Calculated properties

[HSE06 on r2SCAN geometries] amorphous Ga-Zn oxide (Ga:Zn = 1:2), Zn atom (bonded to 4 O; 2.46 Å from the defect) at interstitial H (charge +1; as a hydroxyl; nearest metals Zn at 2.5 Å, Zn at 2.5 Å, Zn at 2.5 Å, Zn at 2.8 Å and Zn at 2.8 Å) (remark: such values missed their lab check; a learned potential made the glass; the sign means little, as η is near 1): electric quadrupole interaction constant C_Q(⁶⁷Zn) = -19.5 MHz
[HSE06 on r2SCAN geometries] amorphous indium-zinc oxide (1:5 In:Zn), Zn atom (bonded to 4 O at 1.96 to 2.04 Å) (the lower in coupling of 2 such), defect-free, quenched sample 6 (remark: such values missed their lab check; a learned potential made the glass; the sign means little, as η is near 1): electric quadrupole interaction constant C_Q(⁶⁷Zn) = 15.1 MHz
[r²SCAN] amorphous gallium-zinc oxide (1:5 Ga:Zn), Zn atom (neighbours O at 1.93, 1.95 and 1.98 Å; H at 1.67 Å; nearest metal Zn at 2.55 Å; 1.67 Å from the defect) at an O vacancy holding one H (charge +1; as H on metal; the missing O was bonded to 5 Zn; nearest metals Zn at 2.1 Å, Zn at 2.1 Å, Zn at 2.4 Å, Zn at 2.4 Å and Zn at 2.8 Å) (remark: such values missed their lab check; a learned potential made the glass): electric quadrupole interaction constant C_Q(⁶⁷Zn) = 20.1 MHz, η_Q = 0.51
[HSE06 on r2SCAN geometries] In-Ga-Zn oxide (amorphous, 1:1:2 metal atomic ratio), Zn atom (bonded to 5 O at 1.93 to 2.16 Å), defect-free, quenched sample 8 (remark: such values missed their lab check; a learned potential made the glass): electric quadrupole interaction constant C_Q(⁶⁷Zn) = 27.4 MHz
[r²SCAN] amorphous gallium-zinc oxide (1:1 Ga:Zn), Zn atom (bonded to 4 O at 1.93 to 2.07 Å), defect-free, quenched sample 8 (remark: such values missed their lab check; a learned potential made the glass): electric quadrupole interaction constant C_Q(⁶⁷Zn) = 15.4 MHz, η_Q = 0.64
[HSE06 on r2SCAN geometries] In-Ga-Zn oxide (amorphous, 1:3:6 metal atomic ratio), Zn atom (bonded to 4 O at 1.94 to 2.03 Å), defect-free, quenched sample 8 (remark: such values missed their lab check; a learned potential made the glass): electric quadrupole interaction constant C_Q(⁶⁷Zn) = 20.2 MHz
[HSE06 on r2SCAN geometries] In-Ga-Zn oxide (amorphous, 5:1:6 metal atomic ratio), Zn atom (bonded to 5 O at 2.02 to 2.35 Å), defect-free, quenched sample 5 (remark: such values missed their lab check; a learned potential made the glass; the sign means little, as η is near 1): electric quadrupole interaction constant C_Q(⁶⁷Zn) = -14.1 MHz
[r²SCAN] amorphous indium-zinc oxide (1:3 In:Zn), Zn atom (bonded to 4 O at 1.97 to 2.03 Å), defect-free, quenched sample 6 (remark: such values missed their lab check; a learned potential made the glass): electric quadrupole interaction constant C_Q(⁶⁷Zn) = 15.3 MHz, η_Q = 0.71
[r²SCAN] amorphous In-Zn oxide (In:Zn = 1:1), Zn atom (bonded to 4 O at 1.92 to 2.11 Å), defect-free, quenched sample 7 (remark: such values missed their lab check; a learned potential made the glass): electric quadrupole interaction constant C_Q(⁶⁷Zn) = 24.7 MHz, η_Q = 0.80
[r²SCAN] In-Ga-Zn oxide (amorphous, 1:1:4 metal atomic ratio), Zn atom (bonded to 5 O; 2.80 Å from the defect) at an O vacancy holding two H (charge +2; as one H on metal and a hydroxyl; the missing O was bonded to 2 In and 2 Zn; nearest metals In at 1.9 Å, Zn at 2.1 Å, Zn at 2.2 Å, Ga at 3.1 Å and In at 3.2 Å) (remark: such values missed their lab check; a learned potential made the glass): electric quadrupole interaction constant C_Q(⁶⁷Zn) = -31.1 MHz, η_Q = 0.87
[r²SCAN] amorphous indium-zinc oxide (1:2 In:Zn), Zn atom (bonded to 4 O at 1.87 to 2.09 Å), defect-free, quenched sample 6 (remark: such values missed their lab check; a learned potential made the glass): electric quadrupole interaction constant C_Q(⁶⁷Zn) = 26.6 MHz, η_Q = 0.68
[LAK on r2SCAN geometries] InGaZnO₄ in the amorphous phase, Zn atom (neighbours O at 1.94, 2.01 and 2.04 Å; H at 1.68 Å; nearest metal In at 2.94 Å; 1.68 Å from the defect) at an O vacancy holding one H (charge -1; as H on metal; the missing O was bonded to 3 In and 1 Zn; nearest metals In at 1.7 Å, Zn at 1.7 Å, In at 2.1 Å, In at 2.5 Å and Ga at 3.6 Å) (remark: such values missed their lab check; a learned potential made the glass; it may ionize in a larger cell; metals trap two of the electrons, and in HSE06 such forms are almost never as stable as charge +1): electric quadrupole interaction constant C_Q(⁶⁷Zn) = 13.5 MHz, η_Q = 0.51